Relaxed structures from a DFT study of the aqueous equilibrium [Ce(H2O)8]³⁺ + C4H2O4²⁻ ⇌ [Ce(C4H2O4)(H2O)8]⁺; ligand, in any protonation state: maleate

They can include metastable forms and fragments. Learned potentials proposed many of the starting structures.

A dissolved species (4 C, 1 Ce, 12 H and 9 O atoms, charge +1, doublet), relaxed in B3LYP-D4 in a continuum of water:
26
pbc="F F F"
Ce -0.218 -0.396 0.744
O -0.345 0.273 -1.577
C -0.368 1.474 -2.028
O -1.406 2.176 -2.057
C 0.918 2.083 -2.492
C 2.124 1.764 -1.995
C 2.373 0.7 -0.963
O 1.794 0.808 0.175
O 3.127 -0.248 -1.272
H 0.83 2.876 -3.24
H 3.02 2.263 -2.381
O -2.046 1.419 0.568
O -2.075 -1.963 -0.048
O 1.395 -2.188 -0.205
O -0.254 0.736 3.034
O -0.005 -2.261 2.523
H -0.954 1.383 3.22
H 2.141 -1.694 -0.62
H -2.701 -1.604 -0.698
H -0.719 -2.374 3.17
H -2.948 1.141 0.791
H -0.18 0.191 3.834
H 0.178 -3.151 2.18
H -2.62 -2.41 0.619
H -2.08 1.734 -0.366
H 1.019 -2.736 -0.913

A dissolved species (4 C, 1 Ce, 10 H and 8 O atoms, charge +1, doublet), relaxed in B3LYP-D4 in a continuum of water:
23
pbc="F F F"
Ce -0.125 -0.865 -0.399
O -3.162 0.918 2.229
C -2.022 1.103 1.763
O -1.259 0.139 1.37
C -1.519 2.511 1.675
C -0.329 2.916 1.2
C 0.763 2.03 0.677
O 0.568 1.427 -0.437
O 1.808 1.924 1.353
H -2.211 3.261 2.066
H -0.077 3.982 1.237
O 2.001 -0.846 1.058
O 1.321 -0.805 -2.514
O -2.005 -1.068 -2.095
O 0.511 -3.328 -0.15
H 2.053 -0.166 -2.534
H 2.799 -1.21 0.643
H -1.831 -1.478 -2.958
H 0.267 -3.952 -0.853
H 1.699 -1.644 -2.824
H 1.426 -3.547 0.088
H 2.191 0.109 1.216
H -2.867 -1.413 -1.808

A dissolved species (4 C, 1 Ce, 14 H and 10 O atoms, charge +1, doublet), relaxed in B3LYP-D4 in a continuum of water:
29
pbc="F F F"
Ce 1.297 0.517 1.07
O -0.257 -0.744 -0.541
C -1.196 -1.588 -0.312
O -1.128 -2.469 0.57
C -2.449 -1.531 -1.136
C -2.909 -0.566 -1.957
C -2.34 0.761 -2.345
O -3.022 1.541 -3.003
O -1.111 1.083 -1.989
H -3.088 -2.408 -0.999
H -3.882 -0.734 -2.424
O -0.172 2.565 0.367
O 3.145 -1.068 0.103
O 2.755 1.351 2.464
O 2.159 1.421 -1.212
O 0.931 -1.788 2.198
O -0.876 0.542 2.499
H 1.452 1.626 -1.845
H 1.689 -2.384 2.099
H 3.681 -1.518 0.776
H -1.557 1.136 2.146
H 3.416 1.666 3.09
H -0.616 2.347 -0.474
H 2.753 0.81 -1.677
H 0.206 -2.179 1.64
H 2.79 -1.78 -0.452
H -1.308 -0.323 2.583
H 0.313 3.387 0.194
H -0.678 0.326 -1.432

A dissolved species (4 C, 1 Ce, 12 H and 9 O atoms, charge +1, doublet), relaxed in B3LYP-D4 in a continuum of water:
26
pbc="F F F"
Ce -0.19 -0.41 0.751
O -0.329 0.31 -1.551
C -0.361 1.519 -1.979
O -1.403 2.216 -1.988
C 0.918 2.142 -2.442
C 2.129 1.837 -1.946
C 2.394 0.776 -0.915
O 1.796 0.861 0.215
O 3.178 -0.15 -1.22
H 0.821 2.934 -3.189
H 3.018 2.347 -2.334
O -2.04 1.397 0.621
O -2.02 -1.957 -0.144
O 1.485 -2.148 -0.191
O -0.254 0.657 3.068
O -0.177 -2.396 2.39
H -0.168 0.084 3.847
H 2.222 -1.63 -0.591
H -2.617 -1.598 -0.82
H -0.905 -2.483 3.026
H -2.938 1.094 0.829
H -0.979 1.271 3.271
H -0.059 -3.28 2.007
H -2.59 -2.414 0.495
H -2.075 1.732 -0.306
H 1.143 -2.711 -0.904

A dissolved species (4 C, 1 Ce, 18 H and 12 O atoms, charge +1, doublet), relaxed in B3LYP-D4 in a continuum of water:
35
pbc="F F F"
Ce -0.685 0.349 0.405
O 1.436 -0.219 -0.522
C 2.704 -0.184 -0.403
O 3.299 0.429 0.524
C 3.51 -0.911 -1.424
C 2.965 -1.608 -2.435
C 1.485 -1.766 -2.688
O 0.914 -2.762 -2.165
O 0.932 -0.921 -3.445
H 4.596 -0.854 -1.314
H 3.618 -2.12 -3.151
O -1.663 1.774 2.421
O -1.091 0.35 -2.17
O 0.069 2.693 -0.477
O -2.808 1.777 -0.283
O -1.036 -2.093 -0.412
O 1.229 1.539 1.811
O -2.799 -0.791 1.495
O 0.1 -1.249 2.302
H -1.856 1.248 3.214
H -1.048 2.462 2.722
H -0.405 -0.154 -2.681
H -1.943 -0.022 -2.444
H 0.586 3.102 0.236
H -0.656 3.31 -0.664
H -3.469 1.308 -0.817
H -3.277 2.044 0.524
H -0.356 -2.368 -1.082
H -0.975 -2.747 0.3
H 1.252 1.381 2.766
H 2.075 1.158 1.441
H -3.217 -1.446 0.913
H -3.511 -0.178 1.737
H 0.66 -0.861 2.991
H -0.634 -1.672 2.775

A dissolved species (4 C, 1 Ce, 16 H and 11 O atoms, charge +1, doublet), relaxed in B3LYP-D4 in a continuum of water:
32
pbc="F F F"
Ce 0.615 0.088 0.058
O -1.283 0.466 -1.409
C -2.2 -0.383 -1.688
O -2.063 -1.276 -2.561
C -3.466 -0.322 -0.898
C -3.564 0.317 0.28
C -2.447 1.088 0.934
O -1.471 0.43 1.423
O -2.542 2.337 0.972
H -4.322 -0.869 -1.302
H -4.516 0.317 0.822
O 2.691 1.401 1.031
O 0.693 -1.597 -2.042
O 1.857 1.232 -1.935
O 0.961 -0.621 2.557
O 0.128 2.678 0.196
O 2.718 -1.459 0.072
O -0.513 -2.24 0.435
H 3.001 -1.77 0.947
H 2.559 1.764 1.921
H 1.724 -0.208 2.99
H -0.536 -2.524 1.363
H 2.547 0.692 -2.352
H -0.223 -1.55 -2.408
H 0.698 3.148 0.824
H 2.567 -2.264 -0.449
H 3.492 0.857 1.097
H 2.297 2.064 -1.697
H -0.07 -2.958 -0.043
H 1.266 -1.278 -2.756
H 0.189 -0.332 3.069
H -0.788 2.771 0.549

A dissolved species (4 C, 1 Ce, 18 H and 12 O atoms, charge +1, doublet), relaxed in B3LYP-D4 in a continuum of water:
35
pbc="F F F"
Ce -0.199 0.471 0.729
O -0.069 -1.126 -1.033
C -0.356 -2.307 -1.417
O -1.196 -3.042 -0.831
C 0.346 -2.82 -2.627
C 1.299 -2.127 -3.273
C 1.807 -0.761 -2.879
O 2.797 -0.725 -2.096
O 1.247 0.245 -3.393
H 0.053 -3.813 -2.976
H 1.78 -2.565 -4.156
O -2.046 -1.35 1.098
O -2.561 1.189 -0.159
O -1.627 0.953 2.888
O -0.256 3.098 1.115
O 0.966 -1.623 1.766
O 1.26 1.108 2.857
O 2.303 0.706 0.116
O 0.047 1.824 -1.506
H -1.806 -2.073 0.454
H -2.042 -1.761 1.976
H -2.877 2.068 0.101
H -3.202 0.562 0.212
H -2.583 1.001 2.728
H -1.411 1.759 3.383
H -1.015 3.417 1.629
H -0.306 3.57 0.268
H 0.591 -2.457 1.442
H 0.931 -1.685 2.733
H 2.197 1.025 2.616
H 1.141 2.049 3.066
H 2.571 1.628 -0.016
H 2.535 0.237 -0.731
H 0.509 1.298 -2.208
H -0.827 2.025 -1.873

A dissolved species (4 C, 1 Ce, 18 H and 12 O atoms, charge +1, doublet), relaxed in B3LYP-D4 in a continuum of water:
35
pbc="F F F"
Ce 0.105 -0.68 -0.477
O 0.216 1.727 -0.059
C -0.673 2.638 -0.147
O -1.405 2.797 -1.163
C -0.882 3.557 1.008
C -0.257 3.465 2.193
C 0.82 2.485 2.584
O 0.461 1.32 2.956
O 1.997 2.903 2.579
H -1.625 4.343 0.851
H -0.5 4.195 2.975
O -2.352 -1.613 -0.725
O 1.957 0.322 -2.027
O -1.367 -0.049 1.559
O 2.186 -2.361 -0.678
O -0.119 -2.889 0.931
O -1.129 0.489 -2.457
O 0.01 -2.286 -2.552
O 1.82 -0.425 1.43
H -1.656 -0.801 2.096
H 2.251 -0.256 -2.748
H -2.409 -2.438 -1.232
H 1.422 0.176 2.113
H -0.129 -3.225 -2.351
H 2.392 -2.606 -1.593
H 0.617 -3.45 0.635
H 1.705 1.156 -2.454
H -0.686 -2.055 -3.187
H -1.288 1.405 -2.088
H -2.813 -1.795 0.109
H 3.013 -2 -0.321
H -0.923 -3.404 0.76
H -2.008 0.096 -2.569
H 2.041 -1.246 1.895
H -0.793 0.507 2.153

A dissolved species (4 C, 1 Ce, 16 H and 11 O atoms, charge +1, doublet), relaxed in B3LYP-D4 in a continuum of water:
32
pbc="F F F"
Ce -0.918 -0.522 -0.09
O 1.992 0.576 1.815
C 1.865 1.76 1.376
O 1.036 2.603 1.803
C 2.836 2.189 0.304
C 2.689 1.999 -1.018
C 1.516 1.307 -1.625
O 0.438 1.252 -0.939
O 1.636 0.787 -2.764
H 3.748 2.669 0.679
H 3.484 2.299 -1.706
O 1.513 -1.481 0.086
O -0.256 -1.175 -2.507
O -3.149 -0.979 1.164
O -0.259 -0.77 2.396
O -1.354 -3.058 -0.308
O -2.799 0.328 -1.62
O -1.487 1.684 1.153
H 1.933 -0.782 0.643
H 1.995 -1.473 -0.755
H 0.444 -0.516 -2.76
H 0.143 -2.05 -2.627
H -3.793 -1.548 0.713
H -3.053 -1.355 2.054
H 0.588 -0.248 2.393
H -0.008 -1.671 2.65
H -1.657 -3.513 0.494
H -0.619 -3.595 -0.646
H -3.323 1.07 -1.278
H -2.515 0.6 -2.507
H -2.029 1.547 1.945
H -0.635 2.066 1.478

A dissolved species (4 C, 1 Ce, 18 H and 12 O atoms, charge +1, doublet), relaxed in B3LYP-D4 in a continuum of water:
35
pbc="F F F"
Ce 0.24 -0.106 0.969
O -2.639 -0.709 -1.3
C -1.767 0.105 -1.722
O -1.006 0.769 -0.943
C -1.597 0.267 -3.192
C -0.615 0.983 -3.765
C 0.438 1.806 -3.063
O 0.25 3.039 -3.006
O 1.478 1.203 -2.638
H -2.315 -0.269 -3.817
H -0.561 1.027 -4.859
O -2.399 -0.106 1.415
O 1.834 1.682 -0.002
O -0.344 -1.307 3.212
O -0.615 2.193 1.86
O -0.831 -2.398 0.185
O 2.13 -1.852 1.447
O 1.358 -1.053 -1.205
O 1.79 0.757 2.899
H -2.7 -0.36 0.509
H -2.695 -0.821 1.998
H 1.823 1.629 -0.992
H 2.765 1.609 0.26
H 0.412 -1.386 3.815
H -0.708 -2.204 3.139
H -1.58 2.207 1.747
H -0.286 2.955 1.359
H -1.59 -2.095 -0.355
H -1.225 -2.899 0.916
H 1.963 -2.51 2.14
H 2.343 -2.362 0.649
H 0.807 -1.752 -1.589
H 1.363 -0.312 -1.868
H 1.75 1.719 3.017
H 2.732 0.554 2.78

A dissolved species (4 C, 1 Ce, 14 H and 10 O atoms, charge +1, doublet), relaxed in B3LYP-D4 in a continuum of water:
29
pbc="F F F"
Ce -0.653 -0.385 -0.121
O 1.407 1.495 2.73
C 1.449 1.684 1.488
O 0.413 1.636 0.738
C 2.779 1.926 0.848
C 3.072 1.582 -0.417
C 2.098 0.968 -1.386
O 1.827 1.612 -2.426
O 1.593 -0.17 -1.099
H 3.551 2.358 1.489
H 4.072 1.78 -0.817
O -2.794 0.975 0.304
O -0.923 1.172 -2.177
O 0.594 -2.6 0.384
O -2.446 -2.077 0.718
O -0.557 -0.462 2.477
O -1.288 -1.874 -2.148
H -2.695 1.94 0.275
H -3.24 0.788 1.145
H -0.012 1.415 -2.464
H -1.375 2.013 -2.005
H 1.276 -2.848 -0.261
H 0.027 -3.383 0.473
H -2.837 -1.869 1.581
H -3.2 -2.219 0.124
H 0.105 0.21 2.772
H -0.276 -1.304 2.867
H -0.95 -1.563 -3.003
H -1.015 -2.803 -2.087

A dissolved species (4 C, 1 Ce, 14 H and 10 O atoms, charge +1, doublet), relaxed in B3LYP-D4 in a continuum of water:
29
pbc="F F F"
Ce -0.747 0.02 0.156
O 1.67 -1.586 -2.561
C 1.96 -1.2 -1.402
O 1.186 -1.363 -0.395
C 3.248 -0.468 -1.193
C 3.427 0.469 -0.247
C 2.395 0.867 0.772
O 2.669 0.685 1.98
O 1.292 1.363 0.358
H 4.05 -0.69 -1.901
H 4.395 0.973 -0.158
O -3.309 0.134 -0.337
O -1.195 2.193 -1.174
O -1.022 -0.91 -2.249
O -1.782 1.635 1.916
O 0.185 -0.501 2.535
O -1.701 -2.248 0.927
H -3.894 0.036 0.431
H -3.634 -0.508 -0.988
H -2.098 2.546 -1.139
H -0.616 2.941 -0.957
H -0.138 -1.24 -2.542
H -1.313 -0.282 -2.929
H -1.223 1.761 2.7
H -1.978 2.529 1.594
H 1.083 -0.097 2.568
H 0.32 -1.445 2.711
H -1.041 -2.871 1.272
H -2.19 -2.744 0.251

A dissolved species (4 C, 1 Ce, 16 H and 11 O atoms, charge +1, doublet), relaxed in B3LYP-D4 in a continuum of water:
32
pbc="F F F"
Ce -1.019 -0.062 0.069
O 0.77 0.29 -1.449
C 1.639 -0.453 -2.023
O 1.335 -1.442 -2.737
C 3.075 -0.121 -1.803
C 3.507 0.647 -0.79
C 2.641 1.29 0.267
O 2.282 2.483 0.104
O 2.378 0.583 1.288
H 3.792 -0.584 -2.486
H 4.582 0.823 -0.668
O -0.488 2.479 -0.076
O -1.177 -1.928 -1.722
O -0.093 0.773 2.35
O -2.169 -2.056 1.251
O -3.039 0.997 1.32
O -2.624 0.775 -1.765
O 0.909 -1.663 0.779
H 0.489 2.584 0.036
H -0.887 2.996 0.641
H -1.247 -2.838 -1.396
H -0.307 -1.875 -2.2
H 0.872 0.824 2.114
H -0.149 0.107 3.052
H -2.538 -1.876 2.13
H -1.63 -2.856 1.357
H -2.945 1.066 2.284
H -3.901 0.576 1.177
H -3.194 0.107 -2.178
H -3.213 1.51 -1.53
H 1.617 -1.01 1.002
H 0.731 -2.145 1.601

A dissolved species with 12 outer waters (4 C, 1 Ce, 38 H and 22 O atoms, charge +1, doublet), relaxed in B3LYP-D4 in a continuum of water:
65
pbc="F F F"
Ce 1.523 -0.624 -0.23
O 3.764 -1.949 -3.077
C 3.865 -2.212 -1.858
O 2.87 -2.46 -1.095
C 5.243 -2.24 -1.26
C 5.689 -1.459 -0.262
C 4.895 -0.431 0.479
O 5.344 -0.044 1.586
O 3.812 0.019 -0.034
H 5.935 -2.945 -1.733
H 6.721 -1.575 0.081
O -1.025 0 -0.251
O 1.288 1.942 -0.376
O 1.396 -0.477 -2.797
O -1.162 1.097 2.258
O 1.3 -0.107 2.234
O 0.353 -2.689 0.767
H -1.215 0.37 0.646
H -1.472 -0.876 -0.32
H 0.374 2.23 -0.227
H 1.852 2.491 0.243
H 2.18 -0.976 -3.126
H 1.52 0.476 -3.064
H -1.216 2.064 2.284
H -1.85 0.771 2.889
H 2.039 0.448 2.586
H 0.459 0.39 2.375
H 0.03 -2.544 1.67
H -0.458 -2.791 0.205
O -3.18 0.069 3.782
H -3.358 -0.726 3.222
H -3.097 -0.244 4.695
O -1.748 -2.552 -0.916
H -1.584 -2.309 -1.861
H -2.641 -2.959 -0.849
O 1.682 2.163 -3.149
H 1.61 2.246 -2.174
H 0.817 2.499 -3.489
O 3.507 1.326 2.962
H 3.803 1.449 3.876
H 4.239 0.835 2.487
O -4.224 -3.619 -0.249
H -4.992 -3.294 -0.744
H -4.166 -3.035 0.541
O -2.143 1.027 -2.548
H -1.762 0.791 -1.668
H -3.091 1.16 -2.396
O -3.548 -1.77 1.765
H -3.803 -0.997 1.192
H -2.613 -1.924 1.56
O -0.819 2.921 -4.019
H -1.083 3.806 -3.727
H -1.35 2.296 -3.466
O -1.147 -1.496 -3.385
H -1.639 -0.659 -3.246
H -0.213 -1.221 -3.247
O 2.847 3.342 1.264
H 2.383 4.054 1.729
H 3.106 2.693 1.965
O -4.315 0.397 0.31
H -4.502 1.034 1.042
H -3.504 0.726 -0.107
O -4.832 1.92 2.547
H -4.278 1.355 3.133
H -4.417 2.795 2.574

A dissolved species with 12 outer waters (4 C, 1 Ce, 38 H and 22 O atoms, charge +1, doublet), relaxed in B3LYP-D4 in a continuum of water:
65
pbc="F F F"
Ce -0.365 -0.254 -0.314
O 2.314 -1.355 -3.045
C 2.578 -0.987 -1.877
O 1.873 -1.312 -0.857
C 3.761 -0.095 -1.662
C 3.786 0.912 -0.775
C 2.655 1.259 0.146
O 2.913 1.366 1.376
O 1.492 1.426 -0.339
H 4.623 -0.27 -2.312
H 4.688 1.521 -0.663
O -2.794 -0.902 -0.93
O -1.316 1.625 -1.812
O -0.395 -1.421 -2.647
O -1.668 1.382 1.24
O 0.783 -0.453 2.055
O -0.9 -2.445 0.793
H -3.456 -0.432 -0.376
H -2.971 -1.864 -0.832
H -2.244 1.957 -1.679
H -0.738 2.43 -1.78
H 0.552 -1.501 -2.925
H -0.821 -0.831 -3.321
H -1.459 1.247 2.195
H -1.424 2.327 1.074
H 1.612 0.066 2.041
H 1.023 -1.383 2.288
H -0.218 -2.925 1.308
H -1.516 -3.083 0.366
O -3.85 2.553 -1.513
H -4.185 1.991 -0.776
H -4.39 2.314 -2.282
O -4.245 0.867 0.601
H -3.374 1.105 1.007
H -4.886 0.798 1.323
O 4.725 -0.469 2.35
H 4.614 -0.494 3.313
H 4.137 0.262 2.045
O -1.514 -3.907 -3.056
H -0.797 -4.558 -3.091
H -1.064 -3.033 -2.942
O 3.49 -2.581 1.023
H 3.956 -1.871 1.524
H 2.952 -2.096 0.357
O -1.461 0.463 -4.288
H -2.396 0.342 -4.512
H -1.461 1.012 -3.466
O -0.659 1.048 3.762
H -0.125 0.329 3.344
H -1.04 0.682 4.574
O -2.796 -3.671 -0.698
H -3.488 -4.324 -0.519
H -2.388 -3.912 -1.572
O -0.69 3.932 1.031
H 0.02 3.708 1.693
H -1.183 4.676 1.408
O 0.423 3.714 -1.485
H 0.021 3.978 -0.626
H 1.052 3.015 -1.212
O 1.153 3.032 2.808
H 1.762 2.441 2.309
H 0.569 2.42 3.3
O 1.247 -3.127 2.366
H 1.355 -3.574 3.218
H 2.151 -3.07 1.948

A dissolved species with 12 outer waters (4 C, 1 Ce, 42 H and 24 O atoms, charge +1, doublet), relaxed in B3LYP-D4 in a continuum of water:
71
pbc="F F F"
Ce -0.348 0.362 -0.937
O 0.255 2.712 -0.557
C -0.353 3.831 -0.571
O -1.296 4.11 -1.364
C 0.054 4.876 0.412
C 0.932 4.681 1.408
C 1.696 3.415 1.687
O 1.106 2.505 2.359
O 2.882 3.361 1.291
H -0.434 5.847 0.302
H 1.161 5.507 2.091
O -2.74 -0.717 -0.401
O 0.7 1.346 -3.187
O -1.324 1.27 1.381
O 1.885 -0.763 -1.844
O -0.166 -2.046 0.117
O -2.18 1.767 -2.188
O -0.931 -1.219 -2.919
O 1.429 0.286 0.861
H -1.352 0.456 1.938
H 1.392 0.673 -3.307
H -2.852 -1.571 -0.888
H 1.38 1.073 1.452
H -1.634 -1.873 -2.71
H 1.733 -1.679 -2.12
H 0.754 -2.342 0.322
H 0.062 1.214 -3.919
H -1.258 -0.688 -3.675
H -1.906 2.706 -1.966
H -2.776 -0.947 0.541
H 2.671 -0.792 -1.247
H -0.644 -2.866 -0.137
H -3.099 1.659 -1.852
H 1.53 -0.47 1.462
H -0.607 1.821 1.762
O 1.488 -5.178 -0.333
H 1.95 -5.241 -1.182
H 1.863 -4.379 0.108
O -4.59 1.183 -0.985
H -4.099 0.36 -0.748
H -5.406 0.903 -1.424
O 2.352 -2.869 0.916
H 3.017 -2.25 0.535
H 2.182 -2.532 1.828
O -1.603 0.843 -4.647
H -2.006 1.3 -3.868
H -2.097 1.12 -5.432
O -3.697 2.748 1.216
H -2.859 2.245 1.311
H -4.147 2.303 0.471
O -1.157 -4.594 -0.465
H -0.207 -4.885 -0.477
H -1.547 -5.005 0.322
O 4.409 1.084 1.674
H 3.881 1.894 1.462
H 4.016 0.807 2.525
O 4.04 -0.923 -0.142
H 4.178 -0.179 0.506
H 4.915 -1.134 -0.5
O -2.789 -2.971 -1.918
H -2.272 -3.687 -1.479
H -3.564 -3.387 -2.325
O -1.08 -1.204 2.567
H -0.837 -1.598 1.692
H -1.813 -1.739 2.908
O 1.606 -1.66 3.277
H 0.638 -1.512 3.213
H 1.982 -0.807 3.597
O 2.658 0.813 3.922
H 2.103 1.486 3.457
H 2.776 1.14 4.826

A dissolved species with 12 outer waters (4 C, 1 Ce, 42 H and 24 O atoms, charge +1, doublet), relaxed in B3LYP-D4 in a continuum of water:
71
pbc="F F F"
Ce -0.389 -0.08 -0.978
O -0.325 2.28 -0.279
C -0.768 3.431 -0.569
O -1.017 3.815 -1.753
C -1.008 4.398 0.539
C -0.81 4.11 1.834
C -0.306 2.803 2.385
O -1.155 1.886 2.602
O 0.922 2.723 2.653
H -1.366 5.387 0.246
H -1.004 4.875 2.594
O -2.783 -0.994 -1.99
O 1.75 1.109 -1.902
O -2.441 0.545 0.497
O 1.839 -1.576 -0.718
O -1.07 -2.503 -0.059
O -1.101 1.391 -2.921
O -0.139 -1.428 -3.303
O 0.267 -0.224 1.454
H -2.746 -0.267 0.964
H 2.259 0.492 -2.465
H -3.517 -0.892 -1.365
H -0.159 0.431 2.045
H -0.548 -2.308 -3.126
H 2.212 -1.642 -1.625
H -0.354 -2.934 0.459
H 1.627 1.939 -2.428
H -0.742 -1.014 -3.952
H -1.208 2.341 -2.675
H -2.688 -1.957 -2.139
H 2.546 -1.12 -0.197
H -1.825 -2.374 0.566
H -1.716 1.142 -3.636
H 0.987 -0.66 1.96
H -2.106 1.135 1.207
O 2.791 2.121 0.56
H 2.326 1.861 -0.262
H 2.092 2.323 1.216
O -0.885 0.328 4.877
H 0.097 0.397 4.91
H -1.095 0.899 4.102
O -2.992 -1.852 1.743
H -3.842 -2.297 1.874
H -2.477 -1.964 2.589
O 2.305 -1.559 2.794
H 2.978 -1.21 2.164
H 1.987 -2.391 2.382
O -1.66 -3.535 -2.441
H -1.803 -4.484 -2.571
H -1.425 -3.4 -1.489
O 3.767 -0.364 0.834
H 4.705 -0.399 0.597
H 3.5 0.595 0.807
O 1.83 0.752 4.411
H 1.997 -0.067 3.904
H 1.537 1.414 3.74
O 2.556 -1.18 -3.349
H 3.104 -1.642 -4
H 1.615 -1.354 -3.586
O 1.241 -3.506 1.083
H 1.603 -2.974 0.332
H 1.514 -4.422 0.923
O -1.422 -2.149 3.909
H -0.584 -2.482 3.553
H -1.203 -1.251 4.279
O 1.398 3.517 -3.147
H 0.518 3.712 -2.753
H 1.234 3.452 -4.1
O -2.442 -0.259 -4.636
H -3.087 -0.33 -5.355
H -2.895 -0.56 -3.82
